Cd₄Hg₄SSeTe₆ (Pmm2) / HSEsol / computed band gap E_g: 0.4 eV
AlAs₂Ga₂In₃P₄ (Cm) / PBEsol / heat of formation: -0.3 eV/atom
1T-titanium diselenide, two-dimensional structure, layer count 2 / PBE+D3(BJ) / cleavage energy E_cl: 0.6 J/m2
C15 ZrMo2 (Fd-3m), W substituting for Mo, 1 in 16 / AM05 (remark: doubtful: it includes the strain energy of another functional's geometry) / ΔE_sub: 0.0 eV